{"compound": "the reaction Ti(C6H6)2* → Ti(C6H6)* + C6H6* on Si-terminated C54-TiSi2(111) precovered with 8.8 Cl per nm²", "system": "1.82 nm² cell", "method": "optB88-vdW//rev-vdW-DF2", "remark": "the same calculation in rev-vdW-DF2 missed its lab check on clean surfaces' barriers; the layer has a lower arrangement that the search missed; the barrier may be far too high, as the path may not begin at the reactant's lowest pose; the surface itself rearranges; the layer rearranges into a higher form than its reference, and a lower one may exist; may include a further rebuilding of the surface; any barrier to entering the layer is left out; DFT didn't follow the whole path", "energy of the transition state relative to the gas-phase reactant [eV]": -1.49}
{"compound": "β-Si3N4(0001) with 6.0 NH2 and 6.0 NH per nm²", "system": "etch step (*N)2(*NH)Si(OH) + H2O(g) + H2O(g) → (*N)(*NH)Si(OH)2 + *NH + H2O(g) (H2O breaking the Si-N back bond (to *N), with a second H2O as the proton's relay), 1.50 nm² cell", "method": "transition-state theory on r2SCAN+rVV10", "remark": "this method missed its lab check on barriers; a lower path may exist", "log10 of the rate constant of crossing the barrier in s⁻¹ (from the adsorbed state, 25 °C)": -23.3, "log10 of the rate constant of crossing the barrier in s⁻¹ (from the adsorbed state, 250 °C)": -8.4, "log10 of the rate constant of crossing the barrier in s⁻¹ (from the adsorbed state, 600 °C)": -0.4}